Calculated properties

r²SCAN with HSE06 band edges gives Cu in an interstitial position (Cu_i) in zircon-type hafnium orthosilicate (remark: a lower state may be missing; less sure for a partly filled d or f shell; the carriers may be the host's own; the host's gap may be too narrow) a (+2/+1) thermodynamic transition level above the valence band edge of 2.08 eV, a (+2/+1) thermodynamic transition level below the conduction band edge of 5.17 eV, a (+1/-1) thermodynamic transition level above the valence band edge of 5.63 eV and a (+1/-1) thermodynamic transition level below the conduction band edge of 1.61 eV.

hybrid DFT (HSE06) gives Hf substituting for Al (HfAl) in luzonite AlGa3As4 (alloy with ordered site occupancies) (remark: spin-orbit coupling matters here, and is left out; less sure for a partly filled d or f shell; this method missed its lab check) a (+1/0) thermodynamic transition level above the valence band edge of 1.40 eV and a (+1/0) thermodynamic transition level below the conduction band edge of 0.27 eV.

HISS gives F on O's site next to Lu on Hf's site in monoclinic HfO2 (P21/c) (on the O site with 3 Hf neighbours at a mean 2.08 Å, net spin 0 μB at charge 0 and 1 μB at charge -1) (remark: depends on the cell's size; this method missed its lab check) a (0/-1) thermodynamic transition level above the valence band edge of 6.43 eV and a (0/-1) thermodynamic transition level below the conduction band edge of 0.15 eV.

DFT (r2SCAN) gives the vacancy–F complex (VO–FO) in zircon-type ZrSiO4 (lowest-energy configuration for each charge state) (remark: its two charges lie on unlike sites or axes; not checked against measurements) a (+1/-1) thermodynamic transition level above the valence band edge of 4.59 eV, a pressure coefficient of ε(+1/-1) − EV of 8 meV/GPa and a pressure coefficient of EC − ε(+1/-1) of 19 meV/GPa.

r²SCAN with HSE06 band edges predicts that Ru in an interstitial position (Ru_i) in rhombohedral BTO (remark: a lower state may be missing; less sure for a partly filled d or f shell; the host's gap is unsure) has a (+4/+3) thermodynamic transition level above the valence band edge of 1.27 eV, a (+4/+3) thermodynamic transition level below the conduction band edge of 2.69 eV, a (+1/0) thermodynamic transition level above the valence band edge of 3.11 eV and a (+1/0) thermodynamic transition level below the conduction band edge of 0.85 eV.

HISS gives interstitial Al in α-Al2O3 (R-3c) (net spin 1 μB at charge 0 and 0 μB at charge -1, in a metastable form at charge -1) (remark: this method missed its lab check) a (0/-1) thermodynamic transition level above the valence band edge of 8.25 eV and a (0/-1) thermodynamic transition level below the conduction band edge of 1.19 eV.

DFT (r2SCAN) predicts that the Sc–Hf complex (ScAl–HfAl) in wurtzite aluminum nitride (P63mc) (lowest-energy configuration for each charge state) (remark: its two charges lie on unlike sites or axes; not checked against measurements) has a (+1/0) thermodynamic transition level above the valence band edge of 3.83 eV, a pressure coefficient of ε(+1/0) − EV of 11 meV/GPa and a pressure coefficient of EC − ε(+1/0) of 31 meV/GPa.

HISS predicts that Br substituting for O (BrO) in bixbyite indium(III) oxide (Ia-3) (net magnetization 1 μB (q = +2), 0 μB (q = +1)) (remark: the host itself traps this carrier about as well; this method missed its lab check) has a (+2/+1) thermodynamic transition level above the valence band edge of 0.79 eV and a (+2/+1) thermodynamic transition level below the conduction band edge of 2.76 eV.